[r2SCAN] tetragonal La₂Ga₂Al₅ (P4/mmm, tetragonal): volume = 21 Å³ per atom
[r2SCAN] Gd2Hf2O7 (Fd-3m): Curie Weiss temperature = -13 K